With DFT (r2SCAN), we obtain for the (1 0 0) GeLaO8SiTa surface (I-4m2, tetragonal) (film thickness 3.5 Å) a surface energy of 0.97 J/m2.

Calculations on the (0 0 1) AuBe surface (P213, cubic) (film thickness 11.6 Å) with DFT (LDA) (remark: doubtful: it includes the strain energy of another functional's geometry) yield a surface energy of 1.48 J/m2.

With DFT (PBE), we obtain for the (0 0 1) B3Fe4 surface (C2/c, monoclinic) (film thickness 11.2 Å) a surface energy of 3.31 J/m2.

Calculations on the (010) surface of orthorhombic CaCl2 (Pnnm) (9.6 Å film) with DFT (PBEsol) yield a surface energy of 0.28 J/m2.